* MgGa2 (I4/mmm): GAM density of states within about 0.2 eV of the Fermi energy 0.373 states/eV per atom, ⟨vF⟩ 12.55 10⁵ m/s, Voigt–Reuss–Hill shear modulus 24.14 GPa, Young's modulus (Voigt–Reuss–Hill average) 62.38 GPa, elastic stiffness c11 78.28 GPa, elastic stiffness c12 23.24 GPa
* CuIn3P2S2 (P-4m2), Cl substituting for S, 1 in 8: PET-OMat-S (machine-learned potential) substitution energy E_sub -0.15 eV
* NbV2Mo3Si2 (C2): TASK theoretical bandgap 0.00 eV
* Mg2Cd3S4Se (Imm2), P substituting for S (site 2 of 4), 1 in 20: OFR2 theoretical largest energy gap near the Fermi level 1.279 eV, theoretical E_gap (HOMO-LUMO) 0.306 eV
* Sc2IrAl (P4/mmm), v_Al^0 center, 32-atom simulation cell, with respect to the elemental phases: SCAN+rVV10 (remark: doubtful: it includes the strain energy of another functional's geometry) energy of formation 1.67 eV
* LiBa2AlS4 (P21/m), (100) surface plane, slab thickness = 13.7 Å: r2SCAN+D4 ionization potential (IP) 5.39 eV
* SrMgAg2Zn2 (P-3m1): PET-MAD-S 1.6 (machine-learned potential) elastic stiffness c44 18.98 GPa, Voigt-Reuss-Hill Poisson ratio ν_VRH 0.296, longitudinal sound velocity vl (polycrystalline) 3.705 km/s, transverse wave speed cT in a polycrystalline solid 1.993 km/s, Debye temperature derived from elastic moduli 237.6 K
* Zr4In2N (I41/amd): HSE06 density of states within about 0.4 eV of the Fermi energy 0.449 states/eV per atom
* RbAgGaF6 (C2), (100) surface plane, slab thickness = 5.7 Å: LDA (remark: doubtful: it includes the strain energy of another functional's geometry) surface energy σ 0.40 J/m²
* Mn2TiSe4 (Cm): HISS largest local magnetic moment (spin contribution) 4.603 μ_B
* CaRuO3 (Pnma), (001) surface plane, slab thickness = 7.9 Å: r2SCAN density of states within about 0.2 eV of the Fermi energy 0.177 states/eV per atom, degree of spin polarisation around EF -98.92 %
* Ag2AuGaF6 (C2/m), neutral Ag interstitial, 30-atom cell: LDA theoretical largest energy gap near the Fermi level 0.586 eV, theoretical E_gap (HOMO-LUMO) 0.000 eV
* ZrIrAs (P-6m2), (11-20) surface plane, slab thickness = 10.8 Å: r2SCAN average nearest-neighbor distance 2.592 Å, slab thickness d between the centres of the outermost atoms 9.047 Å, shortest nearest-neighbor distance 2.442 Å
* WMo9Ge4Si2 (P1), Al substituting for Si (next to 10 Mo), 1 in 4: r2SCAN+SOC (remark: doubtful: it includes the strain energy of another functional's geometry) substitution energy E_sub 0.34 eV
* Mn2Pd3 (I4/mmm), (101) surface plane, slab thickness = 9.0 Å: LDA (remark: not the ground state) net magnetic moment μ 1.83 Bohr magnetons per atom
* FeB4 (Pnnm), Al substituting for B (6-fold site), 1 in 32: LDA (remark: doubtful: it includes the strain energy of another functional's geometry) substitution energy E_sub 2.57 eV
* BaSr2Pb2Nb4O15 (P3m1): r2SCAN (remark: doubtful) average electron effective mass 0.90 m₀
* Ca2Au4AgGa3 (P-4m2), v_Ga^0 center (8-fold site), 30-atom supercell: HSE06 density of states within about 0.4 eV of the Fermi energy 0.334 states/eV per atom
* Sc2Pd2Ga (Immm): PBEsol+D3(BJ)+SOC (remark: doubtful: it includes the strain energy of another functional's geometry) E_form -0.82 eV atom⁻¹
* Ti2Ag3 (P4/nmm): r2SCAN length of lattice vector a 3.338 Å, unit-cell edge length c 15.18 Å, density ρ 8.239 g cm⁻³, average nearest-neighbor distance 2.798 Å, shortest nearest-neighbor distance 2.793 Å
* Mn3Al2B2 (Cmmm), (100) surface plane, slab thickness = 7.1 Å: mTASK density of states within about 0.2 eV of the Fermi energy 0.340 states/eV per atom, degree of spin polarisation around EF 13.94 %, largest local magnetic moment (spin contribution) 4.242 μ_B
* W2SeTe3 (P2/m), sheet, 2 layers: TASK electron affinity χ 3.15 eV
* HfZrTi4N6 (P3m1), N_i^0 center, 48-atom supercell: HSE06 density of states within about 0.4 eV of the Fermi energy 0.296 states/eV per atom
* ordered Zr0.5Ti1.5C (P-3m1), v_Ti^0 center, 36-atom supercell: r2SCAN average outward displacement of the defect's nearest neighbors 0.143 Å, largest displacement magnitude among host-lattice atoms 0.152 Å